Calculated properties

- α-AlF3(01-12) at its sixfold site, ligand transfer F* + GeCl4 → Cl* + GeFCl3, which hands Cl to a top Al atom (originally bonded to 6 F), 1.92 nm² cell: HSE06-D3(BJ)//r²SCAN+rVV10 (remark: not checked against measurements) E_ads before reaction (negative = bound) -0.66 eV, net reaction energy including product desorption, relative to the separated reactants 0.42 eV, energy of reaction from the isolated reactants to the adsorbed products, without desorption -0.86 eV, desorption energy (E_des) of the gas-phase product 1.28 eV
- amorphous Al2O3 with 7.2 OH per nm², MoCl5 adsorbed on a full inhibitor layer of acetylacetone (enol) (bound by Hacac + OH* → C5H7O2* + H2O; 3.6 per nm²), less one molecule per cell,, 1.11 nm² cell: HSE06-D3(BJ)//r²SCAN+rVV10 (remark: not checked against measurements; a better pose may have been missed; one patch of a glass that a learned potential made; the adsorbed precursor has a lower state, perhaps behind a barrier; the slab has a lower form) adsorption energy for molecular (undissociated) adsorption, negative if favourable -0.74 eV
- O3 adsorbed on fluorinated bixbyite In2O3(111), with 3.4 bridging F per nm², coverage 0.56 per nm², intact: r²SCAN+rVV10 (remark: not checked against measurements) electronic adsorption energy ΔE_ads, exothermic negative -0.82 eV
- bare (100) face of TiN, reaction [C5H7O2]* + MoOCl4 → Cl* + [C5H7O2]MoOCl3* at a full inhibitor layer of acetylacetone (enol) (bound by Hacac → C5H7O2* + ½ H2; 3.4 per nm²), 1.78 nm² supercell, gas pressure 10 Pa: transition-state theory on r²SCAN+rVV10 (remark: not checked against measurements; each molecule is taken to wait as the bound ion; from a constrained structure, not a true saddle; in the adsorbed product the ligand only bridges to the surface; its electronic state is in doubt; the adsorbed precursor is ionized, so this holds only at about one per cell; the product can fall back, so it assumes a further step that takes 1 s; the top may be a constrained point on the way into the layer; with estimated vibrations) log10 of the net turnover frequency in s⁻¹ at 250 °C, neglecting competing reactions -22.1, log10 of the net turnover frequency in s⁻¹ at 400 °C, neglecting competing reactions -17.5, log10 of the net turnover frequency in s⁻¹ at 550 °C, neglecting competing reactions -14.7
- clean tungsten (110) surface, tetrakis(dimethylamido)molybdenum adsorbed on a full inhibitor layer of (dimethylamino)trimethylsilane (bound by SiMe3(NMe2) → SiC5H14N* + ½ H2; 2.0 per nm²), 1.48 nm² surface unit cell: rev-vdW-DF2//r²SCAN+rVV10 (remark: not checked against measurements) adsorption energy for molecular (undissociated) adsorption, negative if favourable -0.53 eV
- gaseous GaMe3, name: trimethylgallium (TMGa): ωB97M-V//ωB97X-D3(BJ) (remark: the ion is at best metastable) Ga(4p) character of the attached electron's orbital at the anion's equilibrium geometry 52 %, Ga(4s) character of the attached electron's orbital at the anion's equilibrium geometry 14 %, H(1s) character of the attached electron's orbital at the anion's equilibrium geometry 9 %, C(2p) character of the attached electron's orbital at the anion's equilibrium geometry 6 %, C(2s) character of the attached electron's orbital at the anion's equilibrium geometry 4 %, share of the attached electron's orbital in the relaxed anion not accounted for by the isolated atoms' occupied shells 15 %
- F-43m InAs containing 5.6×10²⁰ cm⁻³ of Si_As defects (3.12% of As sites), regular array of uncharged dopant atoms, r2SCAN+rVV10-optimized cell of the undoped host, spin-orbit effects omitted: LAK on r²SCAN geometries (remark: the same calculation in HSE06 missed its lab check) calculated doped-minus-undoped band gap difference using the host-like band edges -0.002 eV
- amorphous InGaZnO4 (cooled at 3 K/ps), O atom (bonded to 1 Ga and 2 Zn; 3.91 Å from the defect) at an O vacancy (charge +2; the missing O was bonded to 1 In, 1 Ga and 1 Zn; nearest metals Zn at 2.3 Å, Zn at 2.8 Å, Ga at 3.0 Å, Ga at 3.0 Å and In at 3.2 Å): HSE06 on r²SCAN geometries (remark: such values missed their lab check; a learned potential made the glass) ¹⁷O quadrupole coupling C_Q (eQV_zz/h) 4.20 MHz
- amorphous In-Ga-Zn oxide (In:Ga:Zn = 1:1:4), Zn atom (bonded to 4 O; 3.23 Å from the defect) at interstitial H (charge +1; as a hydroxyl; nearest metals Ga at 2.5 Å, Zn at 2.5 Å, Zn at 2.6 Å, Zn at 2.7 Å and In at 2.8 Å): DFT-r2SCAN (remark: not checked against measurements; a learned potential made the glass; without the cell's charged background, about 0.2 eV higher per unit of positive charge; with the core hole its sign may differ) Zn 1s binding energy shift without final-state effects, relative to the Zn average in the defect-free film -0.35 eV, ΔE_B(Zn 1s, initial state) with respect to the same site in the defect-free cell 0.01 eV
- alpha-germanium selenide, Al at an interstitial site: DFT-HSE06 (remark: this charge state isn't settled) d_NN(Al–Se) at q = +3 2.38 Å, d_NN(Al–Se) at q = +1 2.43 Å
- bare Ru(0001), reaction Hf(NO3)4 → Hf(NO3)4* (between the inhibitors) at a full inhibitor layer of (dimethylamino)trimethylsilane (bound by SiMe3(NMe2) → SiC5H14N* + ½ H2; 1.9 per nm²), 1.57 nm² cell, gas at 10 Pa: transition-state theory on rev-vdW-DF2//r²SCAN+rVV10 (remark: not checked against measurements; from a constrained structure, not a true saddle; other bonds change too; the adsorbed precursor is ionized, so this holds only at about one per cell; the inhibitors move aside, over an unknown barrier; the top may be a constrained point on the way into the layer; with estimated vibrations) log10 of the net turnover frequency in s⁻¹ at 150 °C, neglecting competing reactions 4.1, log10 of the net turnover frequency in s⁻¹ at 250 °C, neglecting competing reactions 4.0, log10 of the net turnover frequency in s⁻¹ at 350 °C, neglecting competing reactions 4.0
- SiH4 adsorbed on 4H-SiC(0001), with one H on each top Si atom, coverage 1.02 per nm², intact: r²SCAN+rVV10 net Bader charge of the adsorbate 0.00 e, vacuum level shift ΔE_vac due to adsorption 0.01 eV
- CHCCCH2CHC adsorbed on Ir(111): RPBE//rev-vdW-DF2 (remark: the same calculation in rev-vdW-DF2 missed its lab check) formation energy relative to CH₄(g) and H₂(g) 7.79 eV
- the reaction Al(C2H5)2(acac)* → Al(C2H5)2* + acac* on Al/Rh-terminated RhAl(110), acac: acetylacetonate: optB88-vdW//rev-vdW-DF2 (remark: this method puts whole depositions too far uphill) energy of reaction with all species adsorbed separately 0.86 eV
- Al(C₂H₅)₃ adsorbed on the Al-terminated Al₃Ti(110) surface pre-covered by 6.4 I nm⁻², 1.4 nm² surface supercell: optB88-vdW//rev-vdW-DF2 (remark: the same calculation in rev-vdW-DF2 missed its lab check on clean surfaces) adsorbate binding energy (negative = attractive) -0.93 eV
- amorphous HfO₂ surface with an OH density of 6.7 nm⁻², reaction C3H9OSi* + H2 → C3H10OSi + H* at a full inhibitor layer of (dimethylamino)trimethylsilane (bound by SiMe3(NMe2) + H* → SiC3H9* + C2H7N; 2.5 per nm²), 1.19 nm² surface unit cell: rev-vdW-DF2//r²SCAN+rVV10 (remark: r2SCAN+rVV10 missed its lab check on layers' densities and losses; one patch of a glass that a learned potential made) E_a from the adsorbed state 1.66 eV, transition-state energy relative to the separated reactants 1.53 eV, reaction energy from the separated reactants to the adsorbed products 1.52 eV, energy of the separated products relative to the separated reactants 1.93 eV, product desorption energy 0.42 eV
- amorphous indium-gallium oxide (1:2 In:Ga), In atom (bonded to 6 O; to 5 O without the defect; 4.00 Å from the defect) at interstitial H (charge -1; as a hydroxyl; nearest metals In at 2.6 Å, In at 2.8 Å, Ga at 2.9 Å, Ga at 3.0 Å and Ga at 3.4 Å): DFT-r2SCAN (remark: not checked against measurements; a learned potential made the glass; metals trap two of the electrons, and in HSE06 such forms are almost never as stable as charge +1; without the cell's charged background, about 0.2 eV higher per unit of positive charge; with the core hole its sign may differ) In 1s binding energy shift without final-state effects, relative to the In average in the defect-free film 0.08 eV, ΔE_B(In 1s, initial state) with respect to the same site in the defect-free cell -0.35 eV
- amorphous gallium-zinc oxide (5:1 Ga:Zn), Ga atom (with a share of the trapped electrons; neighbours O at 1.90, 1.95 and 2.02 Å; nearest metal Ga at 2.48 Å; 2.84 Å from the defect) at interstitial H (charge -1; as a hydroxyl; nearest metals Ga at 2.5 Å, Ga at 2.6 Å, Ga at 2.6 Å, Ga at 2.7 Å and Ga at 2.8 Å): r²SCAN ΔSCF (remark: not checked against measurements; a learned potential made the glass; metals trap two of the electrons, and in HSE06 such forms are almost never as stable as charge +1; without the cell's charged background, about 0.2 eV higher per unit of positive charge) Ga 2p binding energy relative to the average for gallium in the defect-free film -0.57 eV
- clean copper (111) surface, (tert-butyl)(dimethylamino)dimethylsilane adsorbed, 0.88 nm² supercell, gas pressure 10 Pa: transition-state theory on optB88-vdW//r²SCAN+rVV10 (remark: not checked against measurements) log10 of the fractional coverage of physisorbed or chemisorbed intact molecules in equilibrium with the gas at 250 °C, not counting reactions -5.2
- Si_Se defect in a free-standing 2H-MoSe₂ monolayer: DFT-HSE06 favoured charge state q for E_F in the middle of the gap 0.00 e, largest stable q (signed) 0.00 e, lowest accessible stable charge state q -1 e
- O interstitial near the amorphous SiO₂/amorphous InGaZnO₄ interface, within amorphous InGaZnO₄ at 6.2 Å from interface 2, bonding changes from 1 In + 1 O + 1 Zn at charge +2 to 2 Ga + 1 In + 1 Zn at charge -2: TASK (remark: one site in one model; a metastable level in HSE06; the glass itself may hold the carrier; includes a wider rearrangement of the stack; not converged with the cell's size; its depth differs with its charge; the same calculation in HSE06 missed its lab check) -1/-2 trap level above the valence band edge of amorphous InGaZnO₄ 0.74 eV
- gaseous MgCl(OtBu)⁺, doublet, cation of: (tert-butoxo)chloromagnesium: ωB97X-D3(BJ) zero-point energy 3.403 eV
- amorphous InGaZnO_x (In/Ga/Zn molar ratio 3/1/2), O atom (bonded to 3 In and 1 Ga at 1.88 to 2.28 Å), non-defective cell, melt-quench realization 4: HSE06 on r²SCAN geometries (remark: such values missed their lab check; a learned potential made the glass) ¹⁷O quadrupole coupling C_Q (eQV_zz/h) 3.68 MHz
- the gas-phase dissociation AlH2(OEt)⁻ → AlH(OEt) + H⁻: ωB97M-V//ωB97X-D3(BJ) (remark: not checked against measurements) E_diss at 0 K 2.91 eV